Computed values

MnV5B8 (C2); rVV10; net magnetic moment: 0.09 μB/atom
BaFeRhO₆ (P312, no. 149), P = 1.5 GPa; LDA; net magnetic moment: 0.13 μB/atom